We ran LDA on monoclinic CrTi2VC4 [C2/m] (+0.8% (100) biaxial strain) and found that its D(E) averaged from about 0.2 eV below to about 0.2 eV above EF is 0.493 states/eV per atom.
We ran PBEsol on rhombohedral Co3NiSi4 [R3] and found that its D(E) averaged from about 0.2 eV below to about 0.2 eV above EF is 0.389 states/eV per atom.
We ran LDA (VWN) on hexagonal CuNi [P-6m2] (5 GPa) (remark: doubtful) and found that its D(E) averaged from about 0.2 eV below to about 0.2 eV above EF is 0.858 states/eV per atom and its largest local magnetic moment (spin contribution) is 0.000 μ_B.
We ran PBEsol on tetragonal BFN [P4/mmm] and found that its D(E) averaged from about 0.2 eV below to about 0.2 eV above EF is 0.254 states/eV per atom, its electron spin polarization in an energy window around EF is -44.29 % and its largest local magnetic moment (spin contribution) is 3.335 μ_B.
We ran LDA on orthorhombic Ag3Cu3Sn2 [Pmm2] (under biaxial strain of +1.5% in the (001) plane, other dimensions fixed) and found that its D(E) averaged from about 0.2 eV below to about 0.2 eV above EF is 0.266 states/eV per atom.
We ran PBE on cubic W3Al [Pm-3n] and found that its D(E) averaged from about 0.2 eV below to about 0.2 eV above EF is 0.408 states/eV per atom.
When monoclinic AlBAs2 [Cm] is calculated with rSCAN, the D(E) averaged from about 0.2 eV below to about 0.2 eV above EF is 0.104 states/eV per atom.
When rhombohedral HgIn [R-3m] (under biaxial strain of +2.4% in the (0001) plane, other dimensions fixed) is calculated with LDA (VWN), the D(E) averaged from about 0.2 eV below to about 0.2 eV above EF is 0.456 states/eV per atom and the ⟨vF⟩ is 11.72 10⁵ m/s.
We ran PBE on TiTa2NbRu4 [Cmmm] and found that its D(E) averaged from about 0.2 eV below to about 0.2 eV above EF is 0.921 states/eV per atom.
When orthorhombic RhIrO4 [Cmmm] (under uniaxial strain of -0.8% in the [001] direction) is calculated with r2SCAN, the D(E) averaged from about 0.2 eV below to about 0.2 eV above EF is 0.492 states/eV per atom.
We ran PBE on monoclinic Pd2Au3In2Ge3 [P2/m] (in the unit cell of Pd2Au3In2Sn3) and found that its D(E) averaged from about 0.2 eV below to about 0.2 eV above EF is 0.367 states/eV per atom.
When monoclinic ZrNb3Si4 [Pm] (2 GPa) is calculated with r2SCAN, the D(E) averaged from about 0.2 eV below to about 0.2 eV above EF is 0.498 states/eV per atom.